First-principles data

[r2SCAN+rVV10] amorphous SiO2 with a surface OH concentration of 4.1 per nm², reaction O-H* + Si(nPr)Cl3 → O-Si(nPr)Cl2* + HCl (first ligand exchange), periodic surface cell, 1.45 nm² (remark: one patch of a glass that a learned potential made): ZPE(TS) − ZPE(adsorbed state) = -0.02 eV, ZPE correction to the transition state energy, referenced to the separated reactants = 0.00 eV, ZPE correction to the adsorption energy of the unreacted adsorbed state = 0.02 eV, change in zero-point energy from the separated reactants to the separated products = -0.12 eV
[LAK on r2SCAN geometries] amorphous In-Ga-Zn oxide (In:Ga:Zn = 1:3:2), Ga atom (bonded to 4 O; 3.97 Å from the defect) at interstitial H (charge +1; as a hydroxyl; nearest metals Zn at 2.4 Å, Zn at 2.5 Å, In at 2.6 Å, Zn at 2.7 Å and Zn at 3.0 Å) (remark: such values missed their lab check; a learned potential made the glass; the sign means little, as η is near 1): C_Q (e²qQ/h) of ⁷¹Ga = -17.4 MHz
[RPBE at r2SCAN's lattice] diamond cubic Si in No. 227, In–B complex (In_Si–B_Si), charge -1, C3v symmetry, local vibrational mode: the only one, 2-fold degenerate: vibrational wavenumber in the harmonic approximation using a cell with 64 sites and a single k point = 659 cm^-1
[r2SCAN] ZrO2 in P42/nmc, tetragonal structure, in shear on (011) along [100], other stresses relaxed: d(Zr–O) of the most stretched bond at shear strain γ = 0% = 2.399 Å, d(Zr–O) of the most stretched bond at shear strain γ = 1.4% = 2.442 Å, d(Zr–O) of the most stretched bond at shear strain γ = 2.4% = 2.491 Å, d(Zr–O) of the most stretched bond at shear strain γ = 3% = 2.519 Å, d(Zr–O) of the most stretched bond at shear strain γ = 3.5% = 2.550 Å, d(Zr–O) of the most stretched bond at shear strain γ = 3.9% = 2.580 Å
[binary-encounter-Bethe (BEB) theory on Hartree-Fock orbitals with an ωB97M-V threshold] gaseous InH(OMe)2, name: hydridodimethoxoindium (remark: not checked against measurements): total ionisation cross section σ_ion for 10 eV electrons = 0.0729 Å², total ionisation cross section σ_ion for 12 eV electrons = 0.538 Å², total ionisation cross section σ_ion for 15 eV electrons = 1.66 Å², total ionisation cross section σ_ion for 20 eV electrons = 4.21 Å², total ionisation cross section σ_ion for 30 eV electrons = 8.16 Å², total ionisation cross section σ_ion for 50 eV electrons = 12.0 Å²
[PBE0-D3(BJ)/SMD//B3LYP-D4] Si–Si bond cleavage by water in the Si cluster model Si(SiH3)2(OH)-SiH3 in the aqueous phase, +2 explicit H2O, pure H2O, direct, no adduct (remark: this method missed its lab check; the change with temperature is unreliable): log10 of the Eyring rate constant per bond (s⁻¹) in pure water at 80 °C = -6.2, log10 of the Eyring rate constant per bond (s⁻¹) in pure water at 160 °C = -4.4
[ωB97M(2)//PBE0-D3(BJ)] gas-phase reaction Fe(CO)4(CNMe) → Fe(CO)4 + CNMe, CNMe: methyl isocyanide (remark: this method missed its lab check; far from the other functionals; a ground state's spin is unsure): bond dissociation enthalpy at 298 K = 278.9 kJ mol⁻¹
[ωB97M-V without VV10//ωB97X-D3(BJ)] gaseous Ir(OMe)2, name: dimethoxoiridium (remark: a ground state's spin is unsure): μ = 2.13 D
[r2SCAN+rVV10] HfO2 (polar orthorhombic, Pca2_1) with Si on 6.25% of cation sites, dopants filling adjacent cation planes in turn, the planes perpendicular to the orthorhombic c axis of the polar phase, stress-free Hf30Si2O64 cell, monodomain, 1 = long axis, 3 = polarization direction with fluorite as the nonpolar reference (remark: not checked against measurements): stiffness tensor element c44 = 86 GPa, stiffness tensor element c55 = 59 GPa, stiffness tensor element c66 = 109 GPa
[B3LYP-D4/C-PCM] aqueous cleavage of the Sn-O bond of Sn(OH)3-OZn(OH)(H2O)2 (a cluster model of an oxide of In, Ga, Zn or Sn, such as IGZO or ITO) by acid hydrolysis with H3O⁺, hydrolysis reaction, 3 additional explicit waters, etchant concentration 1 mol/L (remark: this method missed its lab check; the metal has fewer neighbors than in many solids, so may react far more easily than its film; the metal may hold too few waters; ωB97M-V's barriers on metals are below measured ones; forms with a further bridge, which can be much lower, were left out): ΔG at 25 °C from the lower to the upper of the two points defining the ωB97M-V barrier = 64.5 kJ mol⁻¹
[PBEsol] Ba-alloyed SrTiO3 perovskite with 4 Ba on the Sr sublattice per 8 formula units, one quasi-random cell, (110) film at +2% biaxial strain, space group Cc, pseudocubic axes a ≤ b (remark: not checked against measurements; for one orientation of the dopants): unit-cell edge length a = 3.960 Å, unit-cell dimension b = 3.960 Å, unit-cell edge length c = 4.020 Å, V/Z = 62.99 Å^3, mean interoctahedral B–X–B bond angle = 171.4 °, maximum deviation of the cell angles from 90° = 1.8 °
[ωB97M-V/SMD//B3LYP-D4] third intermediate in the aqueous cleavage of the Si-N bond of SiF2-NH in the ring SiF2NH(SiH2NH)2 (a cluster model of silicon nitride) by HF, 3 further explicit waters, etchant at 1 mol/L, associative path; at this point: adduct: WBI(Si–N_leaving) = 0.44, central Si atomic charge (IAO) = 1.89 e, leaving N atom charge (IAO) = -0.94 e, Wiberg index of the Si–O bond just formed = 0.41